First-principles data

We ran PBEsol on Fe2InO4 [R-3m] (+3% biaxial strain in the (0001) plane, other dimensions held) and found that its calculated band-gap energy is 0.00 eV.